First-principles data

r2SCAN+rVV10 run on free-standing ZrO2 slab (parent phase: monoclinic P21/c, orientation: (-111), cation layers: 6), after adsorption of 2 H2O per 44 Å² on each of the two surfaces (remark: not checked against measurements) finished: excess energy over the bulk monoclinic (P21/c) polymorph and free H2O molecules at 0 K = 74.5 meV per cation
PBEsol on r2SCAN+rVV10 geometries run on free-standing Hf0.5Zr0.5O2 slab (parent phase: monoclinic P21/c, orientation: (100), cation layers: 6), alternating Hf and Zr planes, 2 H2O adsorbed per 27 Å² cell on each surface (remark: not checked against measurements) finished: excess energy over the bulk monoclinic (P21/c) polymorph and free H2O molecules at 0 K = -70.8 meV per cation
LDA on r2SCAN+rVV10 geometries run on T-phase (P42/nmc) HfO2 (110) film with 6 layers of metal ions and vacuum on both sides, hkl in the 3.6 × 3.6 × 5.2 Å cell setting, 4 H2O/26 Å² adsorbed on each face (remark: not checked against measurements) finished: excess energy over the bulk monoclinic (P21/c) polymorph and free H2O molecules at 0 K = -406.2 meV per cation, energy of the uncleaved crystal above the bulk monoclinic phase (space group P21/c) = 114.6 meV per cation